DFT results

Calculations on the (110) surface plane of indium selenide (In8Se) (I4/mmm, #139) with r²SCAN+rVV10 yield a vacuum work function of 3.83 eV. With r2SCAN, we obtain for the (14-50) surface plane of Ag-In compound Ag6In (R-3, #148) a vacuum work function of 4.33 eV. Calculations on the (103) surface plane of lanthanum cobalt germanide (LaCo2Ge2) (I4/mmm, #139) with r2SCAN yield a vacuum work function of 3.89 eV. Measurements on Au (Fm-3m) find a work function of 5.1 eV (approximate value). With r2SCAN, we obtain for the face-centered cubic gold (331) surface a vacuum work function of 4.98 eV.